Calculated properties

TiGeAs [P4/nmm]; DFT (r2SCAN); plasma frequency: 4.77 eV; rms Fermi velocity: 6.46 ×10⁵ m/s; resistivity times mean free path: 14.8 ×10⁻¹⁶ Ω m²; lowest plasma frequency: 2.25 eV; highest plasma frequency: 5.62 eV; resistivity times mean free path along best axis: 10.9 ×10⁻¹⁶ Ω m²
LaPt2Si2 [P21/c]; DFT (r2SCAN); plasma frequency: 3.54 eV; rms Fermi velocity: 4.90 ×10⁵ m/s; resistivity times mean free path: 20.0 ×10⁻¹⁶ Ω m²; lowest plasma frequency: 1.75 eV; highest plasma frequency: 4.86 eV; resistivity times mean free path along best axis: 11.0 ×10⁻¹⁶ Ω m²
tetragonal Hf₂VPd [P4/mmm]; DFT (r2SCAN); plasma frequency: 2.71 eV; rms Fermi velocity: 2.46 ×10⁵ m/s; resistivity times mean free path: 18.6 ×10⁻¹⁶ Ω m²; lowest plasma frequency: 2.49 eV; highest plasma frequency: 2.81 eV; resistivity times mean free path along best axis: 16.9 ×10⁻¹⁶ Ω m²
Ca6P2NS [P21/c]; DFT (r2SCAN); plasma frequency: 0.68 eV; rms Fermi velocity: 1.66 ×10⁵ m/s; resistivity times mean free path: 188 ×10⁻¹⁶ Ω m²; lowest plasma frequency: 0.53 eV; highest plasma frequency: 0.86 eV; resistivity times mean free path along best axis: 118 ×10⁻¹⁶ Ω m²